Simulation summary

Task: estimate the LDA result for a 2D slab of TiSn2S4Se2 (Cm) (2 layers).
Answer: theoretical band gap 0.0 eV

Q: What does HSE06 give for In6Se5S (Cm)?
A: The theoretical band gap is 1.3 eV.